## MgRu₂Si (#63)
r2SCAN results
net moment: 0.00 μB per atom

## LaSn (#63), treated as non-magnetic
r2SCAN results
energy of formation: -0.92 eV per atom

## NiCuSb2 (P-3m1)
r2SCAN results
net moment: 0.00 μB per atom

## Y3Au4Ga4 (Immm)
r2SCAN results
bulk modulus: 98 GPa

## Na2Fe(SO4)F3 (P21/m)
r²SCAN+U results
net moment: 0.00 μB per atom

## Hf15PtC8N8 (P1), (010) surface
r2SCAN results
surface energy: 1.88 J/m²

## Ba2ZnGe2O7 (P-421m)
r²SCAN+rVV10, without spin-orbit coupling, averaged at 300 K, over all directions results
mean hole mass: 4.46 mₑ

## Ga₂Al₄O₉ (#165)
r2SCAN results
energy of formation: -2.89 eV per atom